First-principles data

NaLi(NO3)2 (C2/c); DFT (r2SCAN); m_e* (DOS) 3.0 m0; conduction-band effective DOS at 300 K 1.3e+20 per cm³; energy separation to the next conduction band 0.49 eV; hole effective mass 9.5 m0; density-of-states mass m_d* for holes 25 m0; effective density of states in the valence band at 300 K 3.2e+21 per cm³
K2UZr2S6 (C2/m); r2SCAN+rVV10; average volume per atom 25.5 Å^3/atom
Hf4Zr3In (Immm); DFT (r2SCAN); interband ε_2 at 3 eV 13; interband ε_2 at 5 eV 7.0
LaRu2Al2B (P4/mmm); DFT (r2SCAN); real part of the dielectric function at 633 nm 6.2; optical dielectric constant (imaginary part, 633 nm) 13
VPd5Pt6 (Cmmm); DFT (r2SCAN); D(E_F) 1.13 per eV per atom
K2PtC2 (P-3m1); DFT (r2SCAN); Pugh's ductility index (B/G) 2.20; v_l 4.09 km s⁻¹; speed of sound (transverse waves) 2.18 km s⁻¹; Debye sound velocity v_D 2.43 km s⁻¹; Debye temperature θ_D 252 K; minimum lattice thermal conductivity 0.57 W/m-K
YSc3Se6 (P21/m); DFT (r2SCAN); C11 73.1 GPa; C12 31.2 GPa; C13 44.1 GPa; C22 127 GPa; C23 43.9 GPa; C33 123 GPa
ZnNiVO4 (C2221); r2SCAN+U; number of electrons in occupied 2p states per O atom 5.1; O 2p-band center vs. VBM (occupied states) -3.90 eV
Tl2InTaCl8 (P2/m); r2SCAN + spin-orbit coupling; SOC-corrected r2SCAN band gap 0.87 eV
Cs2SrCuBr6 (P4/mmm); r2SCAN+rVV10; d_NN(Cu–Br) 2.35 Å; d_NN(Sr–Br) 2.86 Å; d_NN(Cs–Br) 3.76 Å
Hf2FeZn (P4/mmm); r2SCAN + spin-orbit coupling; MAE density 1.15 MJ/m³; magnetocrystalline anisotropy (MCA) 0.49 meV per magnetic atom; spin-only saturation magnetization μ₀M_s 0.08 T
K2CaHgCl6 (R3); r2SCAN+rVV10; hull distance 44 meV per atom; E_coh 3.27 eV/atom; density 3.13 g cm⁻³; formation energy E_f calculated with spin–orbit coupling (SOC) -1.998 eV/atom
SrPb2Br6 (R-3m); r2SCAN+rVV10; main component V_zz of the EFG tensor at Sr 2.33 ×10²¹ V/m²; quadrupole asymmetry parameter for strontium 0.00; Sr NQCC (absolute value) 17.2 MHz; highest NQR transition frequency for Sr 2.86 MHz; main component V_zz of the EFG tensor at Pb 7.16 ×10²¹ V/m²; quadrupole asymmetry parameter for lead 0.00
Sc5Ni2Sb (I4/mcm); DFT (r2SCAN); worst-axis resistivity scaling figure of merit ρ_0 × λ 34.6 ×10⁻¹⁶ Ω m²; spin polarization of the current 0.0 %
KNiAsO4 (R-3); r2SCAN+U; bulk modulus 69 GPa
SrCu2GaSi (Imm2); DFT (r2SCAN); C11 143 GPa; C12 24.9 GPa; C13 60.5 GPa; C22 158 GPa; C23 55.4 GPa; C33 128 GPa
FrCl5 (C2/m); r2SCAN+rVV10; formation energy -0.95 eV/atom
KNpN2 (C2/m), 237Np Mössbauer effect; DFT (r2SCAN); isomer shift at Np nuclei (NpAl2 standard) -20 mm/s
Cs3MnO4 (Imm2); r2SCAN+U shifted to the HSE06 gap; refractive index n (λ → ∞) 1.79; high-frequency dielectric constant 3.19; real part of the complex refractive index at 589 nm 1.83; Δn (long-wavelength limit) 0.012; Δn(589 nm) 0.012; ν_d 26
Y3AuSe2 (Immm); r2SCAN+rVV10; real part of the dielectric function at 633 nm 4.1; optical dielectric constant (imaginary part, 633 nm) 8.2
AgRuO4F (C2/m); DFT (r2SCAN); main component V_zz of the EFG tensor at Ag 4.68 ×10²¹ V/m²; quadrupole asymmetry parameter for silver 0.26; main component V_zz of the EFG tensor at Ru -4.89 ×10²¹ V/m²; quadrupole asymmetry parameter for ruthenium 0.02; Ru NQCC (absolute value) 54.3 MHz; highest NQR transition frequency for Ru 16.3 MHz
K2Ag2HgCl6 (C2/m); r2SCAN+rVV10; number of electrons in occupied 3p states per Cl atom 5.6; Cl 3p-band center vs. VBM (occupied states) -2.48 eV
CaGe3Se4 (Pm); hybrid DFT (HSE06); computed electronic band gap 0.92 eV
TaPtGa (P63/mmc); DFT (r2SCAN); average partial charge on tantalum by Bader partitioning 1.25 e; average partial charge on platinum by Bader partitioning -1.52 e; average partial charge on gallium by Bader partitioning 0.27 e
Sc5Sn3S (P63/mcm); DFT (r2SCAN); unscreened free-carrier plasma energy ħω_p 1.69 eV; minimum unscreened ħω_p over polarizations 1.62 eV; ħω of the lowest plasmon 15.38 eV; solar absorptance of an opaque sample 51 %; luminous transmittance T_lum for a 10 nm thin film 26 %; spectral width of the indefinite-permittivity range 0.00 eV
Sr2ZnReO6 (I4/m); DFT (r2SCAN); CIELAB lightness L* 49; CIE 1976 a* coordinate 0.00; yellowness (b*) -7; chroma C* 7
Y2RhGe3 (Pmm2); DFT (r2SCAN); number of electrons in occupied 4d states per Y atom 2.0; barycentre of the filled part of the Y 4d band referenced to the Fermi energy -2.56 eV; number of electrons in occupied 4d states per Rh atom 8.5; barycentre of the filled part of the Rh 4d band referenced to the Fermi energy -2.51 eV; number of electrons in occupied 4s states per Ge atom 1.3; barycentre of the filled part of the Ge 4s band referenced to the Fermi energy -9.09 eV
Mg8PtAg2 (C2/m); DFT (r2SCAN); density of states at the Fermi level with spin-orbit coupling 0.33 per eV per atom
YAg5Se4 (Immm); DFT (r2SCAN); E(VB) − E(VB−1) 0.29 eV
MnPd2Te6 (C2/m); r2SCAN+rVV10; Pd NQCC (absolute value) 23.6 MHz; highest NQR transition frequency for Pd 6.33 MHz
RbLuSe4 (P4/nbm); r2SCAN+rVV10; ab-plane hole mass 0.30 m0
Fr3Sn2Br7 (I4/mmm); r2SCAN+rVV10; effective mass of conduction electrons within the a–b plane 0.17 m0; electron mass parallel to the c-axis 9.1 m0